B6IrMoRu (Ama2); r²SCAN; modulus of rigidity (G) 217 GPa; E 529 GPa
YF3 (P-3c1); r²SCAN; modulus of rigidity (G) 59 GPa; E 154 GPa
Hf2N3Sr (P-3m1); r²SCAN; modulus of rigidity (G) 142 GPa; E 344 GPa
LiN3 (C2/m); r²SCAN; modulus of rigidity (G) 16 GPa; E 43 GPa